{"compound": "monoclinic Mg2Cu3Au4", "space_group": "C2/m, monoclinic", "method": "r2SCAN", "bare plasma frequency ω_pl [eV]": 7.07, "RMS Fermi velocity [×10⁵ m/s]": 10.9, "ρ·λ [×10⁻¹⁶ Ω m²]": 11.1, "minimum unscreened plasma frequency [eV]": 6.66, "largest principal plasma frequency [eV]": 7.49, "product of bulk resistivity and mean free path (ρ_0λ) along the optimal axis [×10⁻¹⁶ Ω m²]": 9.94}
{"compound": "rhombohedral FeAlF6", "space_group": "R-3, rhombohedral", "method": "r²SCAN+U", "Fe-site V_zz [×10²¹ V/m²]": -0.42, "η of the EFG at Fe": 0.00, "Al-site V_zz [×10²¹ V/m²]": -0.082, "η of the EFG at Al": 0.00, "Al quadrupolar coupling constant C_Q (absolute value) [MHz]": 0.292, "highest Al NQR frequency [MHz]": 0.087}